DFT results

Compound & Space group & System & Theory & Remark & Result \\
\hline
Bi2 Sr3 & No. 167 & neutral hydrogen at an interstitial site, simulation box of 30 atoms & r²SCAN+rVV10 & - & cell spin magnetic moment 1 μ_B; largest single-site spin moment (m$_{max}$) 0.314 μ_B \\
y-Y$_{2}$Si$_{2}$O$_{7}$ & - & bismuth substitutional on silicon (site 1 of 2), 1 out of 8 & SCAN+rVV10 & - & cell spin magnetic moment 1 μ_B; largest single-site spin moment (m$_{max}$) 0.228 μ_B \\
baddeleyite-type TaNO & - & selenium substitutional on tantalum, 1 out of 8 & DFT-LDA & - & cell spin magnetic moment 0.956 μ_B; largest single-site spin moment (m$_{max}$) 0.413 μ_B \\
C4 Co1 Hg1 N4 Se4 & No. 82 & boron substitutional on carbon, 12.5% B-doped & BLYP+U & - & cell spin magnetic moment 7 μ_B; largest single-site spin moment (m$_{max}$) 2.791 μ_B \\
hexagonal LiO & No. 194 & hafnium substitutional on lithium (site 2 of 2), 1 out of 16 & DFT-LDA & - & cell spin magnetic moment 3 μ_B; largest single-site spin moment (m$_{max}$) 0.312 μ_B \\
B4 U1 W1 & No. 65 & zirconium substitutional on uranium, 1 out of 4 & HSE12 & doubtful & cell spin magnetic moment 5.396 μ_B \\
CuFeBr3I & P1 & Se substituting for Br (site 2 of 3), 1 in 12 & BEEF-vdW & doubtful & cell spin magnetic moment 1.002 μ_B \\
Mo1 S1 Se9 V4 & No. 160 & neutral vanadium-site vacancy (site 4 of 4), simulation box of 45 atoms & HSE06+D3(BJ) & - & cell spin magnetic moment 7 μ_B; largest single-site spin moment (m$_{max}$) 1.342 μ_B \\
S7 Se1 Sn3 Ti1 & No. 160 & bismuth substitutional on tin, 1 out of 6 & DFT (r2SCAN) & doubtful & cell spin magnetic moment 0.474 μ_B; largest single-site spin moment (m$_{max}$) 0.075 μ_B \\
ordered W$_{0.25}$Mo$_{0.75}$ & No. 225 & iron substitutional on molybdenum (next to 4 Mo and 4 W), 8.33% Fe-doped & DFT (r2SCAN) & doubtful: the moment doesn't fit the electron count, so bands are partly filled on this k-mesh & cell spin magnetic moment 2.949 μ_B; largest single-site spin moment (m$_{max}$) 2.782 μ_B \\
Au1 Pt5 & No. 123 & nickel substitutional on platinum (site 3 of 3), 20% Ni-doped & DFT (PBEsol) & doubtful & cell spin magnetic moment 1.398 μ_B \\
Cr2 Pd9 Sc1 & No. 123 & neutral antisite palladium on the scandium sublattice, simulation box of 48 atoms & mTASK & not the ground state; doubtful & cell spin magnetic moment 28.64 μ_B \\
B6 Ba2 O12 Pb1 & No. 148 & rubidium substitutional on barium, 1 out of 4 & DFT (r2SCAN) & - & cell spin magnetic moment 1 μ_B; largest single-site spin moment (m$_{max}$) 0.218 μ_B \\
Cu1 F3 & No. 182 & zinc substitutional on copper, 1 out of 6 & TM & doubtful: the moment doesn't fit the electron count, so bands are partly filled on this k-mesh & cell spin magnetic moment 1.268 μ_B; largest single-site spin moment (m$_{max}$) 0.222 μ_B \\
In4TeSe2S & Pm & Pb substituting for In (site 4 of 8), 1 in 16 & rVV10 & doubtful: the moment doesn't fit the electron count, so bands are partly filled on this k-mesh & cell spin magnetic moment 0.630 μ_B; largest single-site spin moment (m$_{max}$) 0.071 μ_B \\
monoclinic In$_{2}$Ge$_{2}$O$_{7}$ & - & cobalt substitutional on germanium, 1 out of 8 & TM & - & cell spin magnetic moment 4.999 μ_B; largest single-site spin moment (m$_{max}$) 3.093 μ_B \\
Co4 Nb1 Ni1 & No. 216 & neutral antisite niobium on the nickel sublattice, simulation box of 24 atoms & AM05 & doubtful & cell spin magnetic moment 12.62 μ_B \\
post-perovskite MgGeO$_{3}$ & No. 63 & niobium substitutional on germanium, 1 out of 6 & DFT-LDA & - & cell spin magnetic moment 0.958 μ_B; largest single-site spin moment (m$_{max}$) 0.592 μ_B \\
Cu2 O3 & No. 43 & zinc substitutional on copper, 1 out of 12 & DFT (PBEsol) & - & cell spin magnetic moment 1 μ_B; largest single-site spin moment (m$_{max}$) 0.322 μ_B \\
YCuSnS3 & Ama2 & Co substituting for Cu, 1 in 6 & optB88-vdW & - & cell spin magnetic moment 2 μ_B; largest single-site spin moment (m$_{max}$) 1.717 μ_B \\
B1 C4 N4 Rb1 & No. 88 & neutral antisite carbon on the boron sublattice, simulation box of 40 atoms & DFT (PBEsol) & - & cell spin magnetic moment 1 μ_B; largest single-site spin moment (m$_{max}$) 0.044 μ_B \\
SiP2O7 & P21/c & Bi substituting for Si, 1 in 4 & DFT (PBEsol) & doubtful & cell spin magnetic moment 0.333 μ_B; largest single-site spin moment (m$_{max}$) 0.057 μ_B \\
Ga3 Ge2 O14 Sr3 Ta1 & No. 150 & aluminum substitutional on germanium, 1 out of 4 & TM & - & cell spin magnetic moment 1 μ_B; largest single-site spin moment (m$_{max}$) 0.367 μ_B \\
Be1 Ca2 N2 & No. 139 & oxygen substitutional on nitrogen, 1 out of 10 & AM05 & doubtful & cell spin magnetic moment 0.259 μ_B; largest single-site spin moment (m$_{max}$) 0.005 μ_B \\
CoNiSi & Pnma & Mg substituting for Si, 1 in 8 & HSE12 & doubtful & cell spin magnetic moment 12.09 μ_B; largest single-site spin moment (m$_{max}$) 1.721 μ_B \\
K2 Mo2 O7 & No. 2 & nitrogen substitutional on oxygen (site 3 of 7), 1 out of 28 & r²SCAN+rVV10 & - & cell spin magnetic moment 1 μ_B; largest single-site spin moment (m$_{max}$) 0.630 μ_B \\
N7 Nb3 Ta2 V2 & No. 156 & chlorine substitutional on nitrogen (site 4 of 7), 14.3% Cl-doped & revTPSS & doubtful & cell spin magnetic moment 0.190 μ_B; largest single-site spin moment (m$_{max}$) 0.182 μ_B \\
ordered Cd$_{0.5}$Zn$_{0.5}$S$_{0.625}$Te$_{0.375}$ & No. 156 & neutral zinc-site vacancy (next to 4 Te), simulation box of 48 atoms & r²SCAN+D3(BJ) & doubtful & cell spin magnetic moment 0.367 μ_B; largest single-site spin moment (m$_{max}$) 0.052 μ_B \\
Al1 Fe2 Mn1 & No. 139 & cadmium substitutional on aluminum, 1 out of 8 & DFT-LDA & doubtful: the moment doesn't fit the electron count, so bands are partly filled on this k-mesh & cell spin magnetic moment 15.22 μ_B; largest single-site spin moment (m$_{max}$) 2.046 μ_B \\
paramontroseite VO$_{2}$ & - & sodium substitutional on vanadium, 1 out of 8 & HISS & - & cell spin magnetic moment 4 μ_B; largest single-site spin moment (m$_{max}$) 0.865 μ_B \\
K2 Se4 Sr1 Th1 & No. 10 & chlorine substitutional on selenium (next to 3 K, 2 Sr and 1 Th), 1 out of 16 & r²SCAN+D4 & doubtful: the moment doesn't fit the electron count, so bands are partly filled on this k-mesh & cell spin magnetic moment 0.819 μ_B; largest single-site spin moment (m$_{max}$) 0.084 μ_B \\
half-Heusler TiPtGe & F-43m & Na substituting for Pt, 1 in 8 & DFT-LDA & doubtful & cell spin magnetic moment 0.091 μ_B; largest single-site spin moment (m$_{max}$) 0.012 μ_B \\